{"formula": "Zr on S's site in free-standing monolayer 2H-MoS2", "xc": "HSE06", "remark": "such values missed their lab check", "(+/0) donor level above the valence band [eV]": 0.34, "(+/0) donor level below the conduction band [eV]": 1.88, "(+1/0) transition level referenced to vacuum [eV]": -6.04, "(0/-) acceptor level above the valence band [eV]": 2.48, "(0/-) acceptor level below the conduction band [eV]": -0.26, "(0/-1) transition level referenced to vacuum [eV]": -3.89}
{"formula": "ordered Hf0.5Zr0.5O2", "sg": "Pc, no. 7", "case": "W substitutional on Hf next to a H interstitial, total magnetic moment 1 μB for q = +2 and 2 μB for q = +1, metastable configuration at q = +1", "xc": "DD-r²SCAN", "remark": "the pair isn't bound at some charges", "(2+/+) double donor level above the valence band [eV]": 3.54, "(2+/+) double donor level below the conduction band [eV]": 2.79}
{"formula": "monoclinic hafnium oxide", "sg": "P21/c, no. 14", "case": "La substitutional on Hf next to a Cu interstitial, spin magnetic moments of 1 and 0 μB in charge states +1 and 0, respectively", "xc": "HSE06", "(+/0) donor level above the valence band [eV]": 2.65, "(+/0) donor level below the conduction band [eV]": 3.07}